First-principles data

When vanadium iron germanide (V₂FeGe) (Ama2) is calculated with r²SCAN, the resistivity–mean free path product along the worst axis is 36.7 ×10⁻¹⁶ Ω m².
We ran r²SCAN on SrNi3Au2 (P6/mmm) and found that its resistivity–mean free path product along the worst axis is 18.9 ×10⁻¹⁶ Ω m² and its spin polarisation of the current is 43 %.
We ran r²SCAN on the Hf-Zr-Pd compound HfZrPd (P4/mmm) and found that its resistivity–mean free path product along the worst axis is 17.1 ×10⁻¹⁶ Ω m².
When calcium iridium germanide (Ca₂Ir₂Ge) (C2/c) is calculated with r²SCAN, the resistivity–mean free path product along the worst axis is 154 ×10⁻¹⁶ Ω m².
When silver manganese oxide (AgMn₄O₈) (C2/m) is calculated with r2SCAN+U, the resistivity–mean free path product along the worst axis is 110 ×10⁻¹⁶ Ω m² and the spin polarisation of the current is 100 %.
When strontium calcium lanthanum sulfide (Sr₂CaLaS₄) (P2/m) is calculated with r2SCAN+rVV10, the resistivity–mean free path product along the worst axis is 35.4 ×10⁻¹⁶ Ω m².
We ran r²SCAN on RuOF (P2₁/c) and found that its resistivity–mean free path product along the worst axis is 83.5 ×10⁻¹⁶ Ω m².
When the Ca-La-Ag compound CaLa₄Ag₅ (P4/mmm) is calculated with r²SCAN, the resistivity–mean free path product along the worst axis is 20.5 ×10⁻¹⁶ Ω m².
When calcium manganese copper arsenide (CaMnCuAs₂) (I4̄m2) is calculated with r²SCAN, the resistivity–mean free path product along the worst axis is 27.4 ×10⁻¹⁶ Ω m² and the spin polarisation of the current is 100 %.
When Ti5Ta (Cm) is calculated with r²SCAN, the resistivity–mean free path product along the worst axis is 22.0 ×10⁻¹⁶ Ω m².
When Nb5Cu (Cmmm) is calculated with r²SCAN, the resistivity–mean free path product along the worst axis is 9.61 ×10⁻¹⁶ Ω m².
We ran r²SCAN on the Y-Ag-Al compound Y₂AgAl₈ (P4/mmm) and found that its resistivity–mean free path product along the worst axis is 30.1 ×10⁻¹⁶ Ω m².
When the Sr-Ag-Au compound Sr₃Ag₃Au (C2/m) is calculated with r²SCAN, the resistivity–mean free path product along the worst axis is 29.3 ×10⁻¹⁶ Ω m².
We ran r²SCAN on manganese distannide (MnSn₂) (I4/mcm) and found that its resistivity–mean free path product along the worst axis is 39.9 ×10⁻¹⁶ Ω m².
We ran r2SCAN+rVV10 on Tl₂MnSb₂Se₆ (C2/m) and found that its resistivity–mean free path product along the worst axis is 50.6 ×10⁻¹⁶ Ω m² and its spin polarisation of the current is 65 %.
When Mg2Ni3Si (R-3m) is calculated with r²SCAN, the resistivity–mean free path product along the worst axis is 26.8 ×10⁻¹⁶ Ω m².
When potassium tantalum telluride (KTa₂Te₄) (C2/m) is calculated with r2SCAN+rVV10, the resistivity–mean free path product along the worst axis is 101 ×10⁻¹⁶ Ω m².
When the Sc-Zr-Co compound ScZr₂Co₃ (P3̄m1) is calculated with r²SCAN, the resistivity–mean free path product along the worst axis is 17.0 ×10⁻¹⁶ Ω m² and the spin polarisation of the current is 54 %.
We ran r²SCAN on HfNiP (P63/mmc) and found that its resistivity–mean free path product along the worst axis is 14.3 ×10⁻¹⁶ Ω m².
We ran r²SCAN on NpIr5P2 (Immm) and found that its resistivity–mean free path product along the worst axis is 53.4 ×10⁻¹⁶ Ω m².
When scandium manganese rhodium silicide (ScMnRhSi₂) (I4̄m2) is calculated with r²SCAN, the resistivity–mean free path product along the worst axis is 31.4 ×10⁻¹⁶ Ω m².
When the W-Cr-Fe compound W₂Cr₃Fe (R3̄m) is calculated with r²SCAN, the resistivity–mean free path product along the worst axis is 16.2 ×10⁻¹⁶ Ω m² and the spin polarisation of the current is 8 %.
When the Y-Rh-Au compound YRhAu₂ (P4/mmm) is calculated with r²SCAN, the resistivity–mean free path product along the worst axis is 43.3 ×10⁻¹⁶ Ω m².
When the Nd-Rh-Zn compound NdRhZn (Pnma) is calculated with r²SCAN, the resistivity–mean free path product along the worst axis is 37.9 ×10⁻¹⁶ Ω m².
When titanium bismuth nitride (Ti₂BiN) (P6₃/mmc) is calculated with r²SCAN, the resistivity–mean free path product along the worst axis is 15.6 ×10⁻¹⁶ Ω m².
When Nb₄C₂BiAs (P6̄m2) is calculated with r²SCAN, the resistivity–mean free path product along the worst axis is 15.8 ×10⁻¹⁶ Ω m².
We ran r²SCAN on Hf2RhIr (Cmcm) and found that its resistivity–mean free path product along the worst axis is 68.5 ×10⁻¹⁶ Ω m².
We ran r²SCAN on the Ba-Sr-Ca compound Ba₃Sr₂Ca₂ (C2/m) and found that its resistivity–mean free path product along the worst axis is 430 ×10⁻¹⁶ Ω m² and its spin polarisation of the current is 51 %.
When strontium manganese copper arsenide (SrMnCuAs₂) (I4̄m2) is calculated with r²SCAN, the resistivity–mean free path product along the worst axis is 35.8 ×10⁻¹⁶ Ω m² and the spin polarisation of the current is 100 %.
We ran r²SCAN on tantalum niobium gallium carbide (Ta₃NbGa₂C₂) (P3m1) and found that its resistivity–mean free path product along the worst axis is 34.4 ×10⁻¹⁶ Ω m².
We ran r²SCAN on rhodium iridium germanide (Rh₃IrGe₄) (Pm) and found that its resistivity–mean free path product along the worst axis is 31.0 ×10⁻¹⁶ Ω m².
We ran r²SCAN on scandium niobium ruthenium boride (Sc₃Nb₃Ru₁₀B₄) (Amm2) and found that its resistivity–mean free path product along the worst axis is 24.1 ×10⁻¹⁶ Ω m².